Calculated properties

crystal; symmetry; method; result
orthorhombic Fe₂PdSb₆; No. 58; r2SCAN+rVV10; compression modulus 86 GPa
hexagonal Cs₅Rb₁₉Te₁₂; No. 189; DFT (PBEsol); volume 47.8 Å³/atom
cubic Mg₃OsO₆; No. 206; r2SCAN meta-GGA; volume 10.7 Å³/atom
orthorhombic CuCoVO₄; No. 74; r2SCAN+U+rVV10; "G 42 GPa; Young modulus 116 GPa"